Computed values

Q: What does HSE06+D3(BJ) give for C₂₂H₁₈O₂ (space group P1̄) (at 2 GPa) (remark: doubtful)?
A: The electron band mass is 4.67 mₑ.

Task: estimate the TASK result for Sb₂SO₆ (space group Ccce) (on the lattice of Sb2SeO6).
Answer: electron band mass 0.95 mₑ

Task: estimate the DFT (PBEsol) result for Cs2AuH5 (space group I4mm) (-3% biaxial strain in the (001) plane, other dimensions held).
Answer: electron band mass 0.66 mₑ

Q: What does DFT (r2SCAN) give for Ta₃NbO₁₀ (space group Cm) (at 4 GPa) (remark: doubtful)?
A: The electron band mass is 0.46 mₑ.

Q: What does r²SCAN+D3(BJ) give for trifluorophosphine sulfide (PSF₃) (space group Pmn2₁) (at 8 GPa)?
A: The electron band mass is 0.72 mₑ.

Task: estimate the r²SCAN+D3(BJ) result for MgAl2SnO6 (space group P-3m1).
Answer: electron band mass 0.45 mₑ

Q: What does DFT (r2SCAN) give for Tl₂SeCl₄Br₂ (space group I4/mmm) (+3% biaxial strain in the (001) plane, other dimensions held)?
A: The electron band mass is 0.54 mₑ.

Q: What does DFT (r2SCAN) give for NaFeAlH₆ (space group P312) (+0.75% biaxial strain in the (0001) plane)?
A: The electron band mass is 1.09 mₑ.

Task: estimate the PBEsol+D3(BJ)+SOC result for krypton (Kr) (space group Fm3̄m) (+2% biaxial strain in the (111) plane).
Answer: electron band mass 0.53 mₑ
When unstrained Kr (solid, Fm-3m) is measured, the electron mass is 0.5 m_e (from Wannier series of methyl iodide impurity, impurity absorption spectra).

Task: estimate the SCAN result for KCdCO3F (space group P-6m2).
Answer: electron band mass 0.43 mₑ

Task: estimate the DFT (r2SCAN) result for germanium disulphide (GeS₂) (space group I4̄2d) (-1% biaxial strain in the (100) plane).
Answer: electron band mass 0.90 mₑ

Q: What does DFT (r2SCAN) give for Zn₂LaBiO₆ (space group R3̄) (+1.8% shear strain between [11-20] and [1-100])?
A: The electron band mass is 0.49 mₑ.

Task: estimate the HSE06+D3 result for C12H8N2O4 (space group P-1) (at 4 GPa) (remark: doubtful).
Answer: electron band mass 0.84 mₑ

Q: What does hybrid DFT (HSE06) give for BaSiCl₆ (space group Fm3̄m)?
A: The electron band mass is 0.55 mₑ.

Task: estimate the DFT (r2SCAN) result for RbK₂Cu₃P₂ (space group R3̄m) (+0.75% uniaxial strain along [11-20]) (remark: doubtful).
Answer: electron band mass 0.41 mₑ

Task: estimate the mBEEF result for BaCa₂Sc₄O₉ (space group R3̄m).
Answer: electron band mass 0.74 mₑ

Task: estimate the DFT (PBEsol) result for BaAg₂TiSSe₃ (space group Cm).
Answer: electron band mass 0.58 mₑ

Task: estimate the GLLB-SC result for MgCdZn4Se6 (space group P3m1).
Answer: electron band mass 0.13 mₑ

Task: estimate the rev-vdW-DF2 result for SnO (space group Cmce).
Answer: electron band mass 0.30 mₑ

Task: estimate the PBEsol+D3(BJ) result for CH₆BF₄N₃ (space group R3m).
Answer: electron band mass 2.28 mₑ

Q: What does DFT (PBEsol) give for TlInF₆ (space group R3̄)?
A: The electron band mass is 0.52 mₑ.

Q: What does TASK give for Cs₂TlAlCl₆ (space group Fm3̄m) (+1.5% biaxial strain in the (111) plane) (remark: doubtful)?
A: The electron band mass is 0.49 mₑ.

Q: What does r²SCAN-L give for Ag₂CdSiSe₃Te (space group Cm)?
A: The electron band mass is 0.11 mₑ.

Task: estimate the HSE06+D3(BJ) result for C₆Cl₂N₂S₄ (space group P2₁/c).
Answer: electron band mass 1.43 mₑ